Task: estimate the r2SCAN molecular dynamics result for one impact of a neutral 50 eV Ar atom on Si(100)-(2×1), with one Br on each dimer atom (incident at 55° from the normal, on a line that passes 1.80 Å from Br 2.1 Å above the top and 1.84 Å from Br 2.1 Å above the top, slab at 0 K, depths below the host's highest atom, negative above it) (remark: one trajectory, not a mean).
Answer: E$_{k}$(projectile) at t = 26 fs 46.81 eV, E$_{k}$(projectile) at t = 30.4 fs 42.75 eV, E$_{k}$(projectile) at t = 77.1 fs 38.77 eV, E$_{k}$(projectile) at t = 104.2 fs 18.69 eV, E$_{k}$(projectile) at t = 133.9 fs 13.17 eV and E$_{k}$(projectile) at t = 224.8 fs 13.81 eV